Calculated properties

According to DFT (PBEsol), RhCoAl$_2$ [P4/mmm, No. 123] has a lowest zone-centre optic mode frequency (negative when imaginary) of 172.7 cm⁻¹.